Simulation summary

DFT-r2SCAN gives Li2SiS3 (space group Cmc21) (under an applied pressure of 8 GPa) an ε(0) of 6.

DFT-PBEsol predicts that MgRbAs (space group P4/nmm) (remark: doubtful) has an ε(0) of 12.

DFT-PBEsol gives BeK2Rb2AsP (space group R3m) (uniaxial strain ε = -2% along [11-20]) (remark: doubtful) an ε(0) of 8.

DFT-PBEsol gives AlGa2BN4 (space group R3m) an ε(0) of 12.